DFT results

[r²SCAN with a full core hole] a-In–Ga–Zn–O with cation ratio In:Ga:Zn = 2:1:2, O atom (neighbours Ga at 1.86 Å (which has 5 O), Zn at 1.89 Å (5 O), Zn at 1.90 Å (4 O); 3.94 Å from the defect) at an O vacancy (charge +2; the missing O was bonded to 3 In and 1 Zn; nearest metals Zn at 2.0 Å, In at 2.2 Å, In at 2.6 Å, Zn at 2.8 Å and In at 3.2 Å) (remark: such values missed their lab check; a learned potential made the glass): chemical shift of the O K absorption edge onset vs. the same atom with the defect absent = 0.32 eV, shift of the intensity-weighted mean energy of the O K-edge absorption vs. the same atom with the defect absent = 0.48 eV
[r²SCAN with a full core hole] amorphous oxide of In and Ga in the atomic ratio 2:1, O atom (of those within 4 Å) whose 1s level changes most at an O vacancy (charge 0) (remark: such values missed their lab check; a learned potential made the glass; some sites may ionize in a larger cell; some sites aren't minima in HSE06; some sites include a lasting rearrangement of the glass): avg. O K-edge XAS ΔE_onset (29 sites, ref. same atom without defect) = -0.20 eV, O K-edge absorption onset shift relative to the same atom without the defect, minimum over 29 sites = -0.81 eV, maximum signed shift among 29 sites of the O K-edge NEXAFS onset from that of the same atom in the defect-free cell = 0.53 eV, standard deviation (1σ) of the O K-edge absorption onset shift over 29 sites = 0.37 eV, chemical shift of the O K-edge NEXAFS onset from the same atom's defect-free value, mean across the 4 sites with 2 In and 1 Ga in the first coordination shell = -0.43 eV, chemical shift of the O K-edge NEXAFS onset from the same atom's defect-free value, mean across the 6 sites with 2 In and 2 Ga in the first coordination shell = -0.12 eV